transition-state theory on optB88-vdW//r²SCAN+rVV10 (no better than guessing on published processes) gives the initial uptake of HfCl4 with no inhibitor on amorphous MoO3 with 4.1 OH per nm² (a model of molybdenum's native oxide) versus amorphous SiO2 with 4.1 OH per nm² (precursor at 10 Pa) (remark: r2SCAN+rVV10 missed its lab check on sticking probabilities; first steps on ideal surfaces, not a film's selectivity; one patch of a glass that a learned potential made; the slab has a lower form; this approach missed its lab check on selectivity) a log10 of the uptake rate on oxidised Mo over that on SiO2 (150 °C) of 0.0, a log10 of the uptake rate on oxidised Mo over that on SiO2 (250 °C) of 0.0 and a log10 of the uptake rate on oxidised Mo over that on SiO2 (350 °C) of -0.1.